DFT results

An O atom (bonded to 2 In and 2 Ga; 2.89 Å from the defect) at an O vacancy (charge 0; the missing O was bonded to 2 In and 2 Ga; nearest metals Ga at 1.5 Å, In at 1.9 Å, In at 2.3 Å, Ga at 2.5 Å and Ga at 3.4 Å) in amorphous In-Ga mixed oxide with a molar In-to-Ga ratio of 1:2 was studied in r²SCAN (remark: not checked against measurements; a learned potential made the glass; with the core hole its sign may differ), where its ΔE_B(O 1s, initial state) with respect to the pristine-film O average equals -0.17 eV and its initial-state O 1s core-level shift (CLS) from the same atom's binding energy in the pristine structure equals -0.01 eV.

An O atom (bonded to 1 In, 1 Ga and 1 Zn; 3.25 Å from the defect) at an O vacancy (charge +2; the missing O was bonded to 1 Ga and 3 Zn; nearest metals Ga at 2.3 Å, Zn at 2.6 Å, Zn at 3.1 Å, Zn at 3.5 Å and Ga at 3.6 Å) in InGaZnO4 in a low-density amorphous state at 5.53 g/cm³ was studied in r²SCAN (remark: not checked against measurements; a learned potential made the glass; without the cell's charged background, about 0.2 eV higher per unit of positive charge; with the core hole its sign may differ), where its ΔE_B(O 1s, initial state) with respect to the pristine-film O average equals 0.25 eV and its initial-state O 1s core-level shift (CLS) from the same atom's binding energy in the pristine structure equals 0.08 eV.

An O atom (bonded to 2 In and 2 Zn; to 2 In and 3 Zn without the defect; 2.82 Å from the defect) at an O vacancy (charge +2; the missing O was bonded to 2 In and 2 Zn; nearest metals Zn at 1.9 Å, In at 2.2 Å, In at 2.3 Å, Zn at 2.6 Å and Ga at 3.2 Å) in amorphous phase of In-Ga-Zn-O with 5:1:6 cation stoichiometry was studied in r²SCAN (remark: not checked against measurements; a learned potential made the glass; without the cell's charged background, about 0.2 eV higher per unit of positive charge; with the core hole its sign may differ), where its ΔE_B(O 1s, initial state) with respect to the pristine-film O average equals -0.07 eV and its initial-state O 1s core-level shift (CLS) from the same atom's binding energy in the pristine structure equals 0.06 eV.

An O atom (bonded to 1 In and 2 Ga; 2.92 Å from the defect) at an O vacancy holding one H (charge +1; as H on metal; the missing O was bonded to 1 In, 1 Ga and 1 Zn; nearest metals Ga at 1.8 Å, Zn at 1.9 Å, In at 2.2 Å, In at 3.5 Å and Ga at 3.5 Å) in amorphous phase of In-Ga-Zn-O with 2:1:2 cation stoichiometry was studied in r²SCAN (remark: not checked against measurements; a learned potential made the glass; without the cell's charged background, about 0.2 eV higher per unit of positive charge; with the core hole its sign may differ), where its ΔE_B(O 1s, initial state) with respect to the pristine-film O average equals 0.27 eV and its initial-state O 1s core-level shift (CLS) from the same atom's binding energy in the pristine structure equals 0.12 eV.

Within r²SCAN, an O atom (bonded to 4 In; to 3 In without the defect; 2.66 Å from the defect) at an O vacancy holding two H (charge +2; as one H on metal and a hydroxyl; the missing O was bonded to 3 In; nearest metals In at 1.8 Å, In at 2.2 Å, In at 2.3 Å, In at 3.7 Å and In at 3.7 Å) in amorphous In-Ga mixed oxide with a molar In-to-Ga ratio of 3:1 (remark: not checked against measurements; a learned potential made the glass; without the cell's charged background, about 0.2 eV higher per unit of positive charge; with the core hole its sign may differ) is found to have a ΔE_B(O 1s, initial state) with respect to the pristine-film O average of 0.53 eV and an initial-state O 1s core-level shift (CLS) from the same atom's binding energy in the pristine structure of 0.57 eV.

Within r²SCAN, an O atom (bonded to 2 In and 1 Zn; 2.84 Å from the defect) at interstitial H (charge -1; as H on metal; nearest metals In at 1.8 Å, In at 1.9 Å, Ga at 3.1 Å, Ga at 3.3 Å and In at 3.3 Å) in amorphous In-Ga-Zn oxide (In:Ga:Zn = 10:1:1) (remark: not checked against measurements; a learned potential made the glass; usually not the lowest form at this charge; includes a lasting rearrangement of the glass; without the cell's charged background, about 0.2 eV higher per unit of positive charge; with the core hole its sign may differ) is found to have a ΔE_B(O 1s, initial state) with respect to the pristine-film O average of -0.78 eV and an initial-state O 1s core-level shift (CLS) from the same atom's binding energy in the pristine structure of -0.08 eV.

Within r²SCAN, an O atom (bonded to 1 In and 2 Ga; 2.63 Å from the defect) at an O vacancy holding two H (charge +2; as one H on metal and a hydroxyl; the missing O was bonded to 1 In and 2 Ga; nearest metals Ga at 1.6 Å, Ga at 2.0 Å, In at 2.6 Å, Ga at 3.2 Å and Ga at 3.3 Å) in amorphous In-Ga-Zn oxide (In:Ga:Zn = 1:4:1) (remark: not checked against measurements; a learned potential made the glass; without the cell's charged background, about 0.2 eV higher per unit of positive charge; with the core hole its sign may differ) is found to have a ΔE_B(O 1s, initial state) with respect to the pristine-film O average of -0.19 eV and an initial-state O 1s core-level shift (CLS) from the same atom's binding energy in the pristine structure of 0.04 eV.

An O atom (bonded to 1 In and 2 Zn; 2.60 Å from the defect) at an O vacancy (charge +2; the missing O was bonded to 2 In and 2 Zn; nearest metals Zn at 1.9 Å, In at 2.2 Å, In at 2.3 Å, Zn at 2.5 Å and In at 3.6 Å) in amorphous In-Ga-Zn oxide (In:Ga:Zn = 3:1:2) was studied in r²SCAN (remark: not checked against measurements; a learned potential made the glass; without the cell's charged background, about 0.2 eV higher per unit of positive charge; with the core hole its sign may differ), where its ΔE_B(O 1s, initial state) with respect to the pristine-film O average equals -0.22 eV and its initial-state O 1s core-level shift (CLS) from the same atom's binding energy in the pristine structure equals 0.42 eV.

An O atom (bonded to 4 In; 2.98 Å from the defect) at an O vacancy holding one H (charge +1; as H on metal; the missing O was bonded to 3 In and 1 Zn; nearest metals In at 2.0 Å, In at 2.2 Å, Zn at 2.3 Å, In at 2.4 Å and Zn at 3.2 Å) in amorphous phase of In-Ga-Zn-O with 4:1:1 cation stoichiometry was studied in r²SCAN (remark: not checked against measurements; a learned potential made the glass; without the cell's charged background, about 0.2 eV higher per unit of positive charge; with the core hole its sign may differ), where its ΔE_B(O 1s, initial state) with respect to the pristine-film O average equals 0.39 eV and its initial-state O 1s core-level shift (CLS) from the same atom's binding energy in the pristine structure equals 0.21 eV.

Within r²SCAN, an O atom (bonded to 1 In and 2 Ga; 3.80 Å from the defect) at interstitial H (charge -1; as H on metal; nearest metals Ga at 1.6 Å, Ga at 2.5 Å, Ga at 2.5 Å, In at 2.9 Å and Ga at 3.2 Å) in amorphous In-Ga mixed oxide with a molar In-to-Ga ratio of 1:1 (remark: not checked against measurements; a learned potential made the glass; usually not the lowest form at this charge; without the cell's charged background, about 0.2 eV higher per unit of positive charge; with the core hole its sign may differ) is found to have a ΔE_B(O 1s, initial state) with respect to the pristine-film O average of -0.24 eV and an initial-state O 1s core-level shift (CLS) from the same atom's binding energy in the pristine structure of 0.11 eV.

An O atom (bonded to 2 In and 2 Zn; 2.82 Å from the defect) at interstitial H (charge -1; as H on metal; nearest metals Zn at 1.6 Å, Zn at 1.7 Å, Zn at 2.9 Å, In at 2.9 Å and Ga at 3.0 Å) in amorphous In-Ga-Zn oxide (In:Ga:Zn = 5:1:3) was studied in r²SCAN (remark: not checked against measurements; a learned potential made the glass; usually not the lowest form at this charge; without the cell's charged background, about 0.2 eV higher per unit of positive charge; with the core hole its sign may differ), where its ΔE_B(O 1s, initial state) with respect to the pristine-film O average equals -0.04 eV and its initial-state O 1s core-level shift (CLS) from the same atom's binding energy in the pristine structure equals -0.11 eV.

Within r²SCAN, an O atom (bonded to 1 In and 3 Zn; 3.09 Å from the defect) at interstitial H (charge -1; as H on metal; nearest metals Zn at 1.6 Å, Zn at 1.9 Å, In at 2.7 Å, Zn at 2.9 Å and Zn at 2.9 Å) in amorphous In-Zn oxide (In:Zn = 1:3) (remark: not checked against measurements; a learned potential made the glass; usually not the lowest form at this charge; includes a lasting rearrangement of the glass; without the cell's charged background, about 0.2 eV higher per unit of positive charge; with the core hole its sign may differ) is found to have a ΔE_B(O 1s, initial state) with respect to the pristine-film O average of 0.21 eV and an initial-state O 1s core-level shift (CLS) from the same atom's binding energy in the pristine structure of 0.11 eV.

Within r²SCAN, an O atom (bonded to 1 In and 2 Ga; 3.20 Å from the defect) at an O vacancy holding two H (charge +2; as one H on metal and a hydroxyl; the missing O was bonded to 3 In and 1 Ga; nearest metals Ga at 1.7 Å, In at 2.3 Å, In at 2.6 Å, In at 2.9 Å and In at 3.3 Å) in amorphous In-Ga-Zn oxide (In:Ga:Zn = 3:1:1) (remark: not checked against measurements; a learned potential made the glass; without the cell's charged background, about 0.2 eV higher per unit of positive charge; with the core hole its sign may differ) is found to have a ΔE_B(O 1s, initial state) with respect to the pristine-film O average of 0.19 eV and an initial-state O 1s core-level shift (CLS) from the same atom's binding energy in the pristine structure of 0.00 eV.

Within r²SCAN, an O atom (bonded to 1 In and 1 Ga; to 2 In and 1 Ga without the defect; 3.20 Å from the defect) at an O vacancy (charge 0; the missing O was bonded to 1 In and 2 Ga; nearest metals Ga at 1.5 Å, In at 1.7 Å, Ga at 2.9 Å, In at 3.0 Å and Zn at 3.2 Å) in amorphous phase of In-Ga-Zn-O with 4:2:3 cation stoichiometry (remark: not checked against measurements; a learned potential made the glass; with the core hole its sign may differ) is found to have a ΔE_B(O 1s, initial state) with respect to the pristine-film O average of -0.38 eV and an initial-state O 1s core-level shift (CLS) from the same atom's binding energy in the pristine structure of -0.26 eV.

Within r²SCAN, an O atom (bonded to 1 In, 2 Ga and 1 Zn; 2.49 Å from the defect) at an O vacancy holding one H (charge +1; as H on metal; the missing O was bonded to 1 In and 2 Ga; nearest metals Ga at 1.8 Å, In at 2.2 Å, Ga at 2.9 Å, Ga at 3.4 Å and Ga at 3.6 Å) in amorphous phase of In-Ga-Zn-O with 2:3:1 cation stoichiometry (remark: not checked against measurements; a learned potential made the glass; includes a lasting rearrangement of the glass; without the cell's charged background, about 0.2 eV higher per unit of positive charge; with the core hole its sign may differ) is found to have a ΔE_B(O 1s, initial state) with respect to the pristine-film O average of 0.38 eV and an initial-state O 1s core-level shift (CLS) from the same atom's binding energy in the pristine structure of -0.01 eV.

An O atom (bonded to 1 In, 1 Ga and 1 Zn; 2.86 Å from the defect) at an O vacancy holding one H (charge +1; as H on metal; the missing O was bonded to 2 Ga and 1 Zn; nearest metals Ga at 1.7 Å, Ga at 1.9 Å, Zn at 2.0 Å, In at 3.2 Å and Zn at 3.4 Å) in amorphous In-Ga-Zn oxide (In:Ga:Zn = 1:1:2) was studied in r²SCAN (remark: not checked against measurements; a learned potential made the glass; without the cell's charged background, about 0.2 eV higher per unit of positive charge; with the core hole its sign may differ), where its ΔE_B(O 1s, initial state) with respect to the pristine-film O average equals -0.13 eV and its initial-state O 1s core-level shift (CLS) from the same atom's binding energy in the pristine structure equals 0.21 eV.

Within r²SCAN, an O atom (bonded to 3 In and 1 Zn; 3.69 Å from the defect) at an O vacancy (charge 0; the missing O was bonded to 2 In and 1 Zn; nearest metals Zn at 1.7 Å, In at 1.7 Å, In at 2.1 Å, In at 3.2 Å and In at 3.4 Å) in amorphous In-Zn mixed oxide with a molar In-to-Zn ratio of 1:1 (remark: not checked against measurements; a learned potential made the glass; with the core hole its sign may differ) is found to have a ΔE_B(O 1s, initial state) with respect to the pristine-film O average of -0.17 eV and an initial-state O 1s core-level shift (CLS) from the same atom's binding energy in the pristine structure of 0.19 eV.

Within r²SCAN, an O atom (bonded to 1 In and 3 Zn; 3.00 Å from the defect) at an O vacancy holding one H (charge +1; as H on metal; the missing O was bonded to 3 In; nearest metals In at 2.1 Å, In at 2.2 Å, In at 2.9 Å, In at 3.5 Å and Zn at 3.6 Å) in amorphous In-Zn oxide (In:Zn = 1:5) (remark: not checked against measurements; a learned potential made the glass; without the cell's charged background, about 0.2 eV higher per unit of positive charge; with the core hole its sign may differ) is found to have a ΔE_B(O 1s, initial state) with respect to the pristine-film O average of 0.24 eV and an initial-state O 1s core-level shift (CLS) from the same atom's binding energy in the pristine structure of -0.21 eV.

Within r²SCAN, an O atom (bonded to 1 In and 2 Zn; 3.57 Å from the defect) at interstitial H (charge -1; as H on metal; nearest metals Ga at 1.6 Å, Zn at 2.6 Å, Zn at 2.9 Å, Zn at 3.0 Å and Zn at 3.0 Å) in amorphous In-Ga-Zn oxide (In:Ga:Zn = 1:1:4) (remark: not checked against measurements; a learned potential made the glass; usually not the lowest form at this charge; without the cell's charged background, about 0.2 eV higher per unit of positive charge; with the core hole its sign may differ) is found to have a ΔE_B(O 1s, initial state) with respect to the pristine-film O average of -0.54 eV and an initial-state O 1s core-level shift (CLS) from the same atom's binding energy in the pristine structure of 0.08 eV.

Within r²SCAN, an O atom (bonded to 1 Ga and 3 Zn; 3.63 Å from the defect) at an O vacancy holding one H (charge -1; as H on metal; the missing O was bonded to 4 Zn; nearest metals Zn at 1.6 Å, Zn at 1.8 Å, Zn at 1.9 Å, Zn at 2.1 Å and Zn at 2.9 Å) in amorphous Ga-Zn mixed oxide with a molar Ga-to-Zn ratio of 1:2 (remark: not checked against measurements; a learned potential made the glass; it may ionize in a larger cell; metals trap two of the electrons, and in HSE06 such forms are almost never as stable as charge +1; without the cell's charged background, about 0.2 eV higher per unit of positive charge; with the core hole its sign may differ) is found to have a ΔE_B(O 1s, initial state) with respect to the pristine-film O average of 0.25 eV and an initial-state O 1s core-level shift (CLS) from the same atom's binding energy in the pristine structure of -0.23 eV.

An O atom (bonded to 2 In, 1 Ga and 1 Zn; 3.76 Å from the defect) at an O vacancy holding one H (charge +1; as H on metal; the missing O was bonded to 3 In and 1 Ga; nearest metals In at 1.9 Å, In at 2.2 Å, In at 2.6 Å, Ga at 2.7 Å and In at 3.8 Å) in amorphous phase of In-Ga-Zn-O with 3:2:1 cation stoichiometry was studied in r²SCAN (remark: not checked against measurements; a learned potential made the glass; without the cell's charged background, about 0.2 eV higher per unit of positive charge; with the core hole its sign may differ), where its ΔE_B(O 1s, initial state) with respect to the pristine-film O average equals 0.34 eV and its initial-state O 1s core-level shift (CLS) from the same atom's binding energy in the pristine structure equals -0.05 eV.

An O atom (bonded to 1 Ga and 2 Zn; 2.60 Å from the defect) at an O vacancy holding two H (charge +2; as one H on metal and a hydroxyl; the missing O was bonded to 1 In, 1 Ga and 2 Zn; nearest metals Ga at 1.9 Å, Zn at 2.0 Å, Zn at 2.2 Å, In at 3.1 Å and Ga at 3.5 Å) in amorphous In-Ga-Zn oxide (In:Ga:Zn = 1:3:6) was studied in r²SCAN (remark: not checked against measurements; a learned potential made the glass; without the cell's charged background, about 0.2 eV higher per unit of positive charge; with the core hole its sign may differ), where its ΔE_B(O 1s, initial state) with respect to the pristine-film O average equals -0.40 eV and its initial-state O 1s core-level shift (CLS) from the same atom's binding energy in the pristine structure equals 0.02 eV.

An O atom (bonded to 3 In and 1 Ga; 3.41 Å from the defect) at interstitial H (charge -1; as H on metal; nearest metals Ga at 1.5 Å, Ga at 2.5 Å, In at 2.6 Å, In at 3.0 Å and In at 3.1 Å) in amorphous phase of In-Ga-Zn-O with 2:2:1 cation stoichiometry was studied in r²SCAN (remark: not checked against measurements; a learned potential made the glass; usually not the lowest form at this charge; includes a lasting rearrangement of the glass; without the cell's charged background, about 0.2 eV higher per unit of positive charge; with the core hole its sign may differ), where its ΔE_B(O 1s, initial state) with respect to the pristine-film O average equals -0.08 eV and its initial-state O 1s core-level shift (CLS) from the same atom's binding energy in the pristine structure equals -0.08 eV.

An O atom (bonded to 1 Ga and 2 Zn; to 1 Ga and 3 Zn without the defect; 2.95 Å from the defect) at an O vacancy holding one H (charge +1; as H on metal; the missing O was bonded to 2 Ga and 1 Zn; nearest metals Zn at 1.9 Å, Ga at 2.1 Å, Ga at 2.2 Å, Ga at 3.2 Å and Zn at 3.2 Å) in amorphous Ga-Zn oxide (Ga:Zn = 1:1) was studied in r²SCAN (remark: not checked against measurements; a learned potential made the glass; without the cell's charged background, about 0.2 eV higher per unit of positive charge; with the core hole its sign may differ), where its ΔE_B(O 1s, initial state) with respect to the pristine-film O average equals -0.23 eV and its initial-state O 1s core-level shift (CLS) from the same atom's binding energy in the pristine structure equals -0.42 eV.